DFT results

* monoclinic BiWO$_{2}$ (P2/c, #13): r²SCAN (remark: the magnetic order is undecided) magnetic moment 0.00 μB per atom
* tetragonal AuSn$_{3}$Se$_{2}$ (I4/mmm, #139): r²SCAN volume 25.2 Å³ per atom
* YRe2 (P63/mmc), (10-10) surface: r²SCAN work function 3.14 eV
* hexagonal LuAl$_{3}$C$_{3}$ (P6$_{3}$/mmc, #194), temperature: 300, doping: 20: a constant relaxation time in r2SCAN with spin-orbit coupling Seebeck coefficient with 10²⁰ electrons per cm³ at 300 K from the bands alone -109 μV/K, Seebeck coefficient with 10²⁰ holes per cm³ at 300 K from the bands alone 72 μV/K
* delafossite CuFeO2 (R-3m), (01-12) surface: r2SCAN+U surface energy 0.77 J/m²
* Hg2In2S (R-3m), (01-15) surface: the study of adsorption in HSE06 (starting from r2SCAN+rVV10's structures) adsorption energy of CO by HSE06 0.00 eV
* rhombohedral Y$_{2}$CS (R$\bar{3}$m, #166): HSE volume 18.9 Å³ per atom
* orthorhombic Si$_{2}$Te (Cmcm, #63): r2SCAN+U+rVV10 shear modulus 22 GPa, Young's modulus 54 GPa
* NiAsS3 (C2/m): r2SCAN+rVV10 shear modulus 24 GPa, Young's modulus 61 GPa
* cubic Rh$_{3}$PtH (Pm$\bar{3}$m, #221): r²SCAN bulk modulus 268 GPa
* cubic Rb$_{2}$AgErCl$_{6}$ (Fm$\bar{3}$m, #225): r2SCAN+rVV10 formation energy -2.17 eV per atom
* tetragonal BaTi$_{2}$As$_{2}$O (P4/mmm, #123): LDA density 5.90 g/cm³, states at Fermi level 0.59 per eV per atom
* Pt2Te3 (R-3m): r²SCAN bulk modulus 48 GPa
* tetragonal ordered BeSn$_{0.5}$Ge$_{0.5}$P$_{2}$ (I$\bar{4}$, #82): HSE calculated least direct gap 1.83 eV, calculated band gap with spin-orbit coupling 1.58 eV, density 3.73 g/cm³, energy above competing phases 18 meV/atom
* Zn16Si8O31Se (P1): r2SCANh calculated band gap with spin-orbit coupling 2.97 eV, density 4.75 g/cm³, energy above competing phases 65 meV/atom
* ThCr2Si2-type LaCo2Si2 (I4/mmm): r²SCAN density 6.41 g/cm³, energy above competing phases -68 meV/atom, cohesive energy 5.19 eV/atom, states at Fermi level 0.58 per eV per atom
* Fe53As (R32): r²SCAN shear modulus 51 GPa, Young's modulus 137 GPa
* Ta6S (P-1): r2SCAN+rVV10 magnetic moment 0.00 μB per atom
* tetragonal AgZn$_{2}$InTe$_{4}$ (I$\bar{4}$2m, #121): an optimally tuned hybrid (PBE-based) tuned share of exact exchange at short range 32.1 %, spread of the Wannier function that it's tuned on 3.45 Å²
* orthorhombic Pd$_{4}$Au$_{3}$ (Immm, #71): revTPSS calculated band gap 0.00 eV
* tetragonal Cu$_{2}$HgSiS$_{4}$ (I$\bar{4}$2m, #121): r2SCAN+rVV10 formation energy -0.50 eV per atom
* orthorhombic VIr$_{2}$Al$_{8}$ (Immm, #71), (110)-oriented surface: r²SCAN work function 4.24 eV
* orthorhombic NaBi$_{3}$O$_{4}$Br$_{2}$ (Cmcm, #63), (010)-oriented surface: r²SCAN surface energy 0.30 J/m²
* akdalaite (Al$_{5}$O$_{7}$(OH)): r²SCAN density 3.71 g/cm³, energy above competing phases 6 meV/atom, cohesive energy 6.14 eV/atom; vs experiment: density 3.72 g/cm³ (tohdite, 298 K)
* rock-salt PbTe, (100)-oriented surface: r2SCAN+rVV10 ionization energy 4.74 eV; vs experiment: PbTe (Fm-3m): ionisation energy 5 eV (sum of gap and electron affinity)
* Sn2P2Se6 (Pc), (10-2) surface: r2SCAN+rVV10 surface energy 0.29 J/m²
* trigonal SbTe$_{2}$ (P$\bar{3}$m1, #164), (11$\bar{2}$1)-oriented surface: r2SCAN+D4 surface energy 0.21 J/m²
* rhombohedral Ag$_{2}$Zn(CO$_{3}$)$_{2}$ (R$\bar{3}$, #148): r²SCAN volume 11.1 Å³ per atom
* YAlO$_{3}$ perovskite, (120)-oriented surface: GGA-PBEsol surface energy 1.76 J/m²
* Sc15Ta16O60(AsO4) (C2): r²SCAN density 6.92 g/cm³, energy above competing phases 12 meV/atom, cohesive energy 7.28 eV/atom
* hcp Zr, (10$\bar{1}$0)-oriented surface: r²SCAN work function 3.75 eV; vs experiment: Zr (P63/mmc): work function 3.9 eV (thermionic emission)
* CsBiNb2O7 (Pmc21): r²SCAN formation energy -2.50 eV per atom